CdNa$_{2}$S$_{2}$ in #156
functional: PBEsol
remark: without LO-TO splitting
highest zone-center phonon frequency: 305 cm⁻¹

PdZn3 in I4/mmm
functional: r2SCAN
resistivity at 300 K: 9.0 μΩ cm

Si5C2Ge3 in R3m
functional: HSE06
density of states within about 0.2 eV of the Fermi level: 0.074 states/eV per atom

GaInTe$_{2}$ in #156
functional: PET-OMat-S+D3(BJ) (machine-learned potential)
lowest optical phonon at the zone centre (negative if imaginary): 19.85 cm⁻¹

Be$_{2}$Cs$_{2}$Br$_{5}$Cl in #8
functional: PBEsol
calculated band gap: 4.82 eV

BaZn3 in P4/mmm
functional: PBEsol
elastic Debye temperature: 136.9 K

scheelite-type yttrium orthovanadate
functional: PBEsol+SOC
calculated smallest direct gap: 2.751 eV
experiment: YVO4 (I41/amd): band gap = 3.8 eV

LuKSe$_{2}$ in #164, ε$_{biax}$ = -1% in the (10$\bar{1}$0) plane
functional: PET-MAD-S 1.6 (machine-learned potential)
energy relative to the unstrained cell: 1.419 meV/atom
mean in-plane stress, positive in tension: -0.855 GPa